First-principles data

| Formula | Symmetry | System | Functional | Remark | Result |
|---|---|---|---|---|---|
| gaseous AuCl2⁺ | - | triplet, cation of: gold dichloride | ωB97X-D3(BJ) | a ground state's spin is unsure | energy of zero-point vibrations 0.052 eV |
| bare (0001) face of ruthenium | - | bis(ethylcyclopentadienyl)ruthenium adsorbed on a full inhibitor layer of methanesulfonic acid (bound by MeSO3H → CH3SO3* + ½ H2; 5.7 per nm²), 1.57 nm² surface unit cell | r²SCAN+rVV10 | not checked against measurements; the reference layer relaxed to a lower form | non-dissociative adsorption energy (negative if bound) -0.84 eV |
| amorphous ternary oxide containing indium and gallium in a mole ratio of 1 to 1 | - | Ga atom (neighbours O at 1.86, 1.93, 1.93, 1.94 and 2.01 Å; nearest metal In at 2.98 Å), quenched sample no. 2, free of defects | r2SCAN | not checked against measurements; a learned potential made the glass | ΔEB(Ga 1s, initial state) with respect to the pristine-film Ga average -0.35 eV |
| clean Ir(111) surface after uptake of 5.2 Br atoms/nm² | - | surface unit cell of 0.76 nm² | rev-vdW-DF2//r²SCAN+rVV10 | r2SCAN+rVV10 missed its lab check on level shifts | surface work function 4.59 eV; work function shift with respect to the unmodified surface -1.18 eV |
| gas-phase reaction Zr(iPr)Cl3 → ZrHCl3 + propene | - | - | transition-state theory on PBE0-D3(BJ) | not checked against measurements; the saddle lies below the separated products | common logarithm of the unimolecular rate coefficient in the high-pressure limit (s⁻¹), 200 °C -0.7; common logarithm of the unimolecular rate coefficient in the high-pressure limit (s⁻¹), 300 °C 1.7; common logarithm of the unimolecular rate coefficient in the high-pressure limit (s⁻¹), 400 °C 3.4 |
| Σ9 (111)/(-1-15)[1-10] asymmetric tilt grain boundary in diamond-cubic Ge | - | - | r2SCAN | not checked against measurements | work of decohesion to relaxed, pristine free surfaces 2.03 J m⁻²; ideal work of cleavage of the bulk crystal on the GB planes 2.63 J m⁻² |
| InGaZnO4 in a low-density amorphous state at 4.75 g/cm³ | - | Zn atom (with a share of the trapped electrons; neighbours O at 1.95, 2.04 and 2.04 Å; nearest metal Ga at 2.55 Å; 1.67 Å from the defect) at an O vacancy (charge 0; the missing O was bonded to 1 Ga and 2 Zn; nearest metals Ga at 1.5 Å, Zn at 1.7 Å, Zn at 2.8 Å, In at 3.1 Å and Ga at 3.6 Å) | r2SCAN | a learned potential made the glass | Δns in the atomic sphere relative to the same atom without the defect 0.05 |
| gaseous IrMeCl | - | name: chloro(methyl)iridium | B2GP-PLYP-D3(BJ)//ωB97X-D3(BJ) | a ground state's spin is unsure | quartet-state electronic energy with respect to the doublet state 0.20 eV |
| isolated neutral Ti–Kr diatomic system | - | vs. Ecm, classical scattering on the repulsive part of V(r), lowest state found | scalar-relativistic PBE0 | not checked against measurements | diffusion cross section at 100 eV 4.21 Å²; diffusion cross section at 300 eV 2.49 Å²; diffusion cross section at 1000 eV 1.24 Å²; diffusion cross section at 3000 eV 0.605 Å² |
| atomic iodine adsorbed as a layer on Si-terminated C54-TiSi2(111) | - | 1.36 nm² surface supercell | rev-vdW-DF2 | not checked against measurements; the surface itself rearranges | adsorbate formation energy averaged over the layer, 6.6 nm⁻², with the chemical potential set by I2(g) -1.21 eV; adsorbate formation energy averaged over the layer, 7.3 nm⁻², with the chemical potential set by I2(g) -1.14 eV |
| Ca-doped monoclinic HfO2 (P21/c) with Ca on 3.12% of cation sites and charge-compensating vacancies on 1.56% of O sites | - | in-plane cell vectors of the polar phase's (111) plane scaled by +3% biaxial strain, own orientation of lowest energy, one special quasi-random Hf31CaO63 cell | LDA | not checked against measurements | energy above the polar Pca2_1 film -49.1 meV per formula unit |
| baddeleyite-type HfO2 | - | Li substituting for Hf (Li_Hf), N↑ − N↓ equivalent to 1 μB at q = -2 and 0 μB at q = -3 | HISS | one charge is never the lowest (negative U); the host also self-traps holes; such barriers missed their lab check, and real ones can be far lower | nonradiative hole capture barrier in the Marcus approximation, charge state -3 before capture 0.03 eV |
| BN | F-43m | intrinsic stacking fault on (111), under 3% compressive strain along the plane's normal, counting the work against that constant stress, repeated every 47 Å | HSE06 on r²SCAN geometries | not checked against measurements; a shift away from the gap comes only from the repetition | theoretical decrease in band gap -0.046 eV; valence band maximum relative to that of the perfect crystal -0.009 eV; E_CBM − E_CBM(perfect crystal) 0.036 eV |
| Ga single atom + V_S(top) + V_S(bottom), same column, in free-standing 1H-MoS2 monolayer | - | - | r²SCAN+rVV10 | this method missed its lab check | adsorption energy at the most stable site, relative to the isolated atom (positive = bound) 2.47 eV; ΔETS for atom permeation, referenced to the gas-phase atom 0.47 eV; relative energy of the deepest site (zero: Ga atom in its bulk) 0.57 eV; ETS for penetration vs. bulk Ga 3.50 eV; ΔE_min (ref. adatom on pristine sheet) -1.05 eV; energy difference between the penetration transition state and an adatom on the pristine sheet, positive if the transition state is higher 1.88 eV |
| dissociative (e,2e) reaction of gas-phase CH3CCl3 leading to atomic H and rearranged CCl3CH2⁺ | - | parent molecule: 1,1,1-trichloroethane | CCSD(T)//ωB97X-D3(BJ) | - | thermodynamic threshold energy at 0 K 12.05 eV |
| gas-phase dissociation La(iPrCp) → La + iPrCp | - | - | ωB97M-V//ωB97X-D3(BJ) | not checked against measurements; a ground state's spin is unsure; spin-contaminated; an atom's spin-orbit lowering may be too small | bond cleavage energy at 0 K 4.03 eV |
| the reaction CCHCHCC* → CHCC* + CHC* on Mo(110) | - | - | rev-vdW-DF2 | this method missed its lab check | reaction barrier measured from the adsorbed reactant 1.07 eV |
| gaseous WOCl⁺ | - | triplet, cation of: chlorooxotungsten | ωB97X-D3(BJ) | - | W Hirshfeld charge 1.09 e; O Hirshfeld charge -0.15 e; Cl Hirshfeld charge 0.06 e; Hirshfeld spin population on the W atom 1.95; Hirshfeld spin population on the O atom -0.05; Hirshfeld spin population on the Cl atom 0.10 |
| C in place of one Ti atom 2.2 Å below the TiN(100) surface | - | C shifts off the site during geometry optimization | RPBE on rescaled rev-vdW-DF2 geometries | the same calculation in rev-vdW-DF2 missed its lab check on pure metals; metastable, as a structure with a displaced host atom lies over 1 eV lower; reference state: run without spin, though it may be magnetic | impurity segregation energy, E(this site) − E(same site type 4.2 Å deep) -0.05 eV |
| gaseous ZnCl2(NCMe) | - | name: (acetonitrile)dichlorozinc | ωB97M-V without VV10//ωB97X-D3(BJ) | - | μ 9.46 D |
| amorphous multicomponent oxide with In, Ga and Zn cations in a mole ratio of 2:1:2 | - | Zn atom (bonded to 4 O; 2.13 Å from the defect) at an O vacancy (charge +2; the missing O was bonded to 3 In and 1 Zn; nearest metals In at 2.1 Å, Zn at 2.1 Å, In at 2.3 Å, In at 2.7 Å and In at 3.3 Å) | HSE06 on r²SCAN geometries | such values missed their lab check; a learned potential made the glass | ⁶⁷Zn quadrupole coupling constant (C_Q) -19.9 MHz |
| Ba-doped monoclinic ZrO2 (P21/c) with Ba on 3.12% of cation sites and charge-compensating vacancies on 1.56% of O sites | - | in-plane cell vectors of the polar phase's (111) plane scaled by +1% biaxial strain, own orientation of lowest energy, one special quasi-random Zr31BaO63 cell | PBEsol | not checked against measurements | energy above the polar Pca2_1 film 17.5 meV per formula unit |
| a 4-atom Rh cluster on Si(111), with one CH3 on each top Si atom | - | lowest form found, unreacted with the surface | HSE06+D3(BJ)//r²SCAN+rVV10 | the same calculation in r2SCAN+rVV10 missed its lab check; rests on an intact structure that is metastable against reacting with the surface | cohesive energy per atom of the adsorbed cluster, including its bonding to the surface, vs. free atoms (positive = bound) 2.14 eV; energy to split into supported clusters of 2 and 2 atoms 1.22 eV |
| gas-phase reaction [GaH2(vinyl)]2 → 2 GaH2(vinyl) | - | - | CCSD(T)//PBE0-D3(BJ) | not checked against measurements | dissociation enthalpy at 298 K 91.7 kJ/mol |